Formula & Symmetry & Functional & Remark & net magnetic moment μ [μ_B/atom] \\
\hline
trigonal Na3Cu3OTe2 & P31m, #157 & r²SCAN & - & 0.00 \\
triclinic Na2SiTe4 & P-1, #2 & r²SCAN+rVV10 & - & 0.00 \\
tetragonal MgCrMoO4 & P-4m2, #115 & r²SCAN+U & the magnetic order is undecided & 0.00 \\
Cr2S3 & R-3c & r²SCAN & - & 1.20 \\
trigonal CuScSe2 & P3m1, #156 & PBEsol & - & 0.00 \\
Ra2ZnN2 & I4/mmm & r²SCAN+rVV10 & - & 0.00 \\
orthorhombic SrZnSnSe4 & I222, #23 & r²SCAN+rVV10 & - & 0.00 \\
monoclinic K2(NH3)H2 & Cm, #8 & rev-vdW-DF2 & - & 0.00 \\
monoclinic PNO4 & P21/c, #14 & r²SCAN+rVV10 & - & 0.00 \\
monoclinic TlNbV2O8 & Pc, #7 & r²SCAN & - & 0.00 \\
cubic zirconium oxysulfide & - & r²SCAN & - & 0.00 \\
cubic PtBeGe & F-43m, #216 & PBE & - & 0.00 \\